Sc4AlInN6 (space group Cmmm, No. 65), neutral V_N (site 1 of 4), 24-atom simulation cell, with respect to the elemental phases by PET-OMat-S (machine-learned potential) → defect formation energy 1.8 eV
ordered PbS0.5Se0.5(1 1 0) slab (space group P2/m, No. 10), 7.4 Å thick film by PBEsol → E_vac − E_VBM 5.0 eV
Mg2ZnO3 (space group P-3m1, No. 164), neutral V_Zn, 24-atom simulation cell, with respect to the elemental phases by PBEsol+D3(BJ) (remark: doubtful: it includes the strain energy of another functional's geometry) → defect formation energy 6.3 eV
Hf2Ge (space group I4/mcm, No. 140), neutral Ge_i, Hf-rich case, periodic cell with 24 atoms by r2SCAN (remark: doubtful: it includes the strain energy of another functional's geometry) → defect formation energy 6.9 eV
Rh3Si2, (0001)-cut slab, roughly 10 Å in thickness, outermost Rh sites occupied by Pt by PBEsol → vacuum work function 4.9 eV
Cs2Ga2Br3Cl3 (space group Fmm2, No. 42) by r2SCAN → calculated energy band gap 1.0 eV
InGaAl10As12 (space group Amm2, No. 38) by GFN1-xTB (tight binding) → polycrystalline longitudinal sound velocity 4.860 km s⁻¹, speed of sound (shear waves, polycrystal) 2.447 km s⁻¹, Debye temperature Θ_D from the average sound velocity 290.9 K
ordered GeS0.5Te0.5(0 1 0) slab (space group Cm, No. 8), 13.9 Å thick film by PBEsol → mean nearest-neighbour (NN) spacing 2.535 Å, film thickness t from the outermost nuclear positions 12.18 Å, minimum interatomic distance 2.338 Å
MgTe (space group F-43m), neutral Cu interstitial, 32-atom cell, Mg-rich by LAK (remark: doubtful: it includes the strain energy of another functional's geometry) → defect formation energy 2.8 eV
rocksalt manganese(II) oxide(0 0 1) slab, 4.3 Å thick film by PBEsol (remark: not the ground state) → average DOS within approximately ±0.2 eV of the Fermi level 0.353 states/eV per atom, spin polarization near the Fermi level -12.86 %, highest spin moment of any atom 4.265 Bohr magnetons
Nb2AlC MAX phase by LAK → average DOS within approximately ±0.4 eV of the Fermi level 0.328 states/eV per atom
CuPt-ordered Ga0.5Al0.5As, Si_Ga, site fraction 1/7 by PBEsol → energy of substitution 1.4 eV
geikielite (magnesium titanate) (space group R-3, No. 148), (0001) surface plane, 13.9 Å thick film by r2SCAN → mean nearest-neighbour (NN) spacing 1.891 Å, film thickness t from the outermost nuclear positions 12.04 Å, minimum interatomic distance 1.840 Å
BaPtSi3 (space group I4mm, No. 107), Ca_Ba, site fraction 1/5 by r²SCAN+SOC → average DOS within approximately ±0.4 eV of the Fermi level 0.305 states/eV per atom
ZrSeTe (space group P3m1), neutral Se-on-Zr antisite, 27-atom cell, from the pure elements by optB88-vdW (remark: doubtful: it includes the strain energy of another functional's geometry) → defect formation energy 4.0 eV
YScInN3 (space group C2/m, No. 12), Ge_In, x_Ge = 16.7% by r2SCAN → a-axis length 11.14 Å, lattice constant b 3.348 Å, c 9.239 Å, average distance from the impurity site to the 6 nearest atoms 2.377 Å, ΔV/V (per-atom volumes) 0.181 %
GeSb2Se2Te2 (space group R3m, No. 160) by HSE06 → calculated energy band gap 0.6 eV
zincblende cadmium sulfide(1 1 0) slab (space group F-43m, No. 216), 14.4 Å thick film by HSE06@PBE → E_vac − E_VBM 6.6 eV [experiment: CdS (phase not stated): ionisation energy 6.7 eV (single crystal, (110) face, 1x1 surface)]
ordered W0.5Mo0.5O3 (space group Pm, No. 6), freestanding sheet, N = 2 layers by rev-vdW-DF2 (remark: doubtful) → CBM depth below vacuum 8.4 eV
HfTi2(1 0 0) slab (space group C2/m, No. 12), 9.7 Å thick film by PBEsol → average DOS within approximately ±0.2 eV of the Fermi level 1.444 states/eV per atom
PtSeTe (space group P3m1, No. 156), freestanding sheet, N = 2 layers by PBE+D3(BJ) → average DOS within approximately ±0.2 eV of the Fermi level 0.224 states/eV per atom
LiTiO2 (space group P4/mmm), (110) surface, 6.3 Å film by PBE → vacuum work function 2.3 eV
Zn2Ti3O8(0001) slab (space group R-3m, No. 166), 4.7 Å thick film by RPBE → CBM depth below vacuum 3.6 eV
PbCdSSe (space group R3m, No. 160), neutral V_S, 28-atom supercell by HSE06@PBE → calculated widest band gap in the vicinity of the Fermi level 0.832 eV
ordered Mg0.8Zn0.2O(1 0 0) slab (space group C2/m, No. 12), 12.9 Å thick film by r2SCAN → CBM depth below vacuum 3.9 eV
NbWB2(0 1 0) slab (space group Amm2, No. 38), 9.6 Å thick film by PBEsol → vacuum work function 4.5 eV
diamond-cubic germanium(0 0 1) slab (space group Fd-3m, No. 227), 10.1 Å slab, dangling bonds saturated with H by PBEsol → CBM depth below vacuum 3.6 eV
SnO (tin monoxide), F_O in a sheet, x_F = 25% by r2SCAN → vacuum work function 3.0 eV
AlTaO4 (aluminum tantalate) (space group C2/m, No. 12), (0 0 1) surface plane, 12.3 Å thick film by PBE → CBM depth below vacuum 2.8 eV
Ag2InAlSe4 (space group I-4, No. 82) by HSE06@PBE → calculated widest band gap in the vicinity of the Fermi level 1.460 eV, calculated energy gap between occupied and unoccupied states 1.460 eV
K2MgCl4(1 0 0) slab (space group I4/mmm, No. 139), 9.8 Å thick film by SevenNet-0 (machine-learned potential) → γ_surf 0.2 J/m2
ordered Zr0.5Ti0.5O2 (space group Pmc2_1, No. 26), P_O (next to 1 Ti and 2 Zr), site fraction 1/16 by PBEsol → a-axis length 3.811 Å, lattice constant b 9.502 Å, c 5.959 Å, average distance from the impurity site to the 3 nearest atoms 2.667 Å, ΔV/V (per-atom volumes) -2.309 %